First-principles data

We ran r²SCAN+rVV10 on the band of the Si-O stretch of OH bonded to Hf and Si (one mode per cell) at the reacting site before the step O-HfCl3* + glycol → O-HfCl2(OCH2CH2OH)* + HCl (earlier: HfCl4 binds at O-H and loses Cl as HCl) on Q³ α-cristobalite SiO2(101) surface (4.9 SiOH nm⁻²) (slab model with a cell area of 1.6 nm²) (remark: not checked against measurements; less sure, as it couples to atoms that were held) and found that its infrared band strength per cell for out-of-plane polarisation is 27 km/mol.